DFT results

AuI (Cmme) was studied in r2SCAN+rVV10, where its me*[001] equals 0.31 m0, its electron effective mass me* along the a direction equals 0.40 m0 and its b-axis electron effective mass equals 1.0 m0. AlCrO4 (Cmmm) was studied in r2SCAN+U, where its solar absorptance of an opaque sample equals 68 %, its fraction of daylight transmitted by a 10-nm-thick film equals 75 %, its width of the photon-energy range with hyperbolic dispersion equals 0.00 eV and its average imaginary part of the interband relative permittivity (800–2500 nm) equals 12.